Calculated properties

- adsorbed O$_2$ on Ru(0001) with preadsorbed CO at 5.9 per nm², 1.02 nm² cell: rev-vdW-DF2 (remark: an adsorbed state may be short-lived) nearest-neighbour O_ads–Ru_surf distance 1.96 Å, d_O–O of the adsorbed species 1.47 Å